DFT results

Calculations on YCuSi (P6_3/mmc, no. 194) with phonons alone in PBEsol, at 300 K yield an electronic mean free path ℓ at T = 300 K of 8.2 nm.
With r2SCAN+rVV10, we obtain for PtRhSe2I2 (P2/m, no. 10) a net magnetic moment μ of 0.00 μ_B/atom.
Calculations on LiScIn2 (P4/mmm, no. 123) with GGA-PBEsol yield a density ρ of 5.86 g cm⁻³ and a DOS(E_F) of 0.52 per eV per atom.
Calculations on CrB-type LaGa (Cmcm) with r2SCAN+rVV10 yield a volume of 27.6 A^3/atom.
Calculations on Ni2SnAs (P-6m2, no. 187) (element: Sn) with r²SCAN yield a span of ¹¹⁹Sn chemical isomer shifts among the tin sites of 0.00 mm/s and a ¹¹⁹Sn Mössbauer quadrupole splitting ΔE_Q of 0.79 mm/s.
Calculations on NaAsF6 (R3) with r²SCAN yield a volume of 15.1 A^3/atom.
With r²SCAN, we obtain for CaMgSn (Pnma, no. 62) (remark: only rough, in a semimetal) an ω_p,mid/ω_p,max (principal values) of 0.95.
Calculations on ScAl2 (P63/mmc) with r²SCAN yield a ΔE_f of -0.52 eV/atom. Experimentally, ScAl2 (Fd-3m) has a formation enthalpy of -141.6 kJ/mol (reaction calorimetry).
With r²SCAN, we obtain for ZnGa2GeO6 (R3, no. 146) a net magnetic moment μ of 0.00 μ_B/atom.
With HSE06, we obtain for BaSr4CaO6 (Pmmm, no. 47) a volume of 17.3 A^3/atom.
With r2SCAN+D4, we obtain for GaBr3 (P63/mmc) a net magnetic moment μ of 0.00 μ_B/atom.
Calculations on Mo5NiGe2 (I4/mcm, no. 140) (compare: mixture) with LDA yield a volume V calculated within the local density approximation (LDA) of 14.02 A^3/atom and a formation energy in the local density approximation of -0.152 eV/atom.
Calculations on Y2SnTe (R-3m) with r²SCAN yield a net magnetic moment μ of 0.00 μ_B/atom.
With HSE06, we obtain for Y4CdCl12 (C2/m, no. 12) a calculated band gap of 0.81 eV.
Calculations on KCu4P2 (R-3m, no. 166) with r2SCAN+rVV10 yield an optical transmission window width above the lowest-energy plasmon of 0.07 eV, a hyperbolic bandwidth of 1.09 eV, a chroma in the L*a*b* color space of 7, a lightness index L* of 67, a CIELAB a* of -3 and a CIELAB yellow-blue coordinate b* of -6.
With HSE06, we obtain for CaBr2 (Pnma, no. 62) a calculated E_g (direct) of 4.98 eV.
Calculations on Ga2Se3 (R3m, no. 160) with HSE06 yield a calculated E_g (direct) of 1.96 eV. Experiment gives Ga2Se3 (α, sphalerite, F-43m) a smallest direct gap of 2.1 eV.
With r2SCAN+rVV10, averaged at 300 K, we obtain for RbSnBr3 (R3c, no. 161) an average effective mass of holes of 0.58 mₑ.
With r2SCAN+rVV10, we obtain for CsRbCa2F6 (Fm-3m, no. 225) a net magnetic moment μ of 0.00 μ_B/atom.
Calculations on Li4Pt3Si (R32, no. 155) with r2SCAN+rVV10 yield a ΔE_f of -0.71 eV/atom.
Calculations on InTaSe2 (P-6m2, no. 187) with r²SCAN yield a volume of 23.1 A^3/atom.
With r2SCAN+rVV10, we obtain for NiGeSe (P2_13, no. 198) a net magnetic moment μ of 0.00 μ_B/atom.
Calculations on NaPdSn (Pnma, no. 62) with r2SCAN, from the optical spectrum yield a Drude plasma frequency of 4.23 eV.
With r²SCAN, we obtain for Rb2CaSiO4 (I-4) a density ρ of 3.53 g cm⁻³, an energy above the lowest-energy combination of other phases of 27 meV per atom and a cohesive energy of 5.11 eV/atom.
With GGA-PBE, we obtain for KPd3As4 (P6/mmm) a ΔE_f of -0.25 eV/atom.
With r2SCAN+rVV10, we obtain for CsBaBi (Pnma, no. 62) (temperature: 300) a four-phonon scattering fraction for heat-carrying modes at 300 K from the Boltzmann transport equation with r2SCAN of 15 % and a Λ at κ_cum/κ_L = 0.5 (r2SCAN phonon BTE, 300 K) of 17.0 nm.
With HSE06, we obtain for Pb2ZnMoO6 (R3m, no. 160) a calculated E_g (direct) of 3.36 eV.
Calculations on Y2Ga2I (P6_3/mmc, no. 194) with r2SCAN+rVV10 yield a net magnetic moment μ of 0.00 μ_B/atom.
With r2SCAN+rVV10, we obtain for Sr3RhPt2 (P63/mcm) a calculated band gap of 0.00 eV.
With r²SCAN, we obtain for Pt2SeCl2 (I-4m2, no. 119) a net magnetic moment μ of 0.00 μ_B/atom.
With r²SCAN, we obtain for KTe2O6 (C2/m, no. 12) a net magnetic moment μ of 0.00 μ_B/atom.
Calculations on GeSi2O6 (C2, no. 5) with r²SCAN yield a high-frequency dielectric constant of 2.54, a min. optical phonon freq. of 128 cm-1, a highest Γ-point phonon frequency including LO–TO splitting of 1197 cm-1 and an inverse effective dielectric constant (1/ε_∞ − 1/ε_0) of 0.190.